{"formula": "Ti5Se4", "sg": "I4/m", "case": "Hf_Ti (7-fold site), 1 out of 15", "xc": "r2SCAN meta-GGA", "substitutional energy [eV]": 0.31}